Within r²SCAN+rVV10 shifted to the HSE06 gap, Li2TlSbBr6 (R-3) is found to have an ordinary-ray index of refraction at a wavelength of 589 nm of 2.25 and a refractive index along the c axis at 589 nm of 2.28.